[DFT (r2SCAN)] W (Im-3m), dilute Zr solute (remark: it replaces W): ΔH_sol (elemental solute reference) = 0.20 eV, heat of solution ΔH_sol at the solubility limit = 0.60 eV, volume change = 4.1 Å³ per solute atom, strongest solute–vacancy binding energy among neighboring sites = 0.23 eV
[DFT (r2SCAN)] NbS (P-6m2), isolated Al solute atom (remark: it replaces S; with a chemical potential of -2.21 eV for the replaced atom): ΔH_sol (elemental solute reference) = -0.34 eV
[DFT (r2SCAN)] MoN (P6_3/mmc), isolated In solute atom (remark: it replaces Mo; with a chemical potential of 0.0 eV for the replaced atom): ΔH_sol (elemental solute reference) = 2.87 eV
[DFT (r2SCAN)] In3Rh2Ti3 (P-62m), isolated Mn solute atom (remark: it replaces In; with a chemical potential of -0.27 eV for the replaced atom): ΔH_sol (elemental solute reference) = 0.27 eV